HSE06 hybrid DFT predicts that Vac_In⁰ (site 1 of 4) in In4GaAs3Sb2 in Cm (30-atom cell) has a theoretical energy separation between the highest filled and lowest empty states of 0.000 eV. HSE06 hybrid DFT predicts that a (001)-oriented surface of Ni-Al compound Ni3Al in Pmmn (4.3 Å film) has a mean density of states in a window of roughly ±0.2 eV centred on EF of 0.616 states/eV per atom.